When bromine azide in Pmc21 is calculated with r²SCAN+D4, the NQR transition frequency ν(⁷⁹Br) is 475.24 MHz. We ran r²SCAN+D4 on AlTeBr3Cl4 in P-3 and found that its NQR transition frequency ν(⁷⁹Br) is 237.9 MHz.